Calculated properties

We ran DFT-PBEsol on Li4Ag8ZnGa3 (Pm-3m, #221) and found that its volume per atom is 15.1 A^3/atom. We ran DFT-PBEsol on TiCuAl2 (P4/mmm, #123) and found that its volume per atom is 14.3 A^3/atom.